1. Ti2NbZn in P4/mmm: mBEEF D(E) averaged from about 0.4 eV below to about 0.4 eV above E_F 0.996 states/eV per atom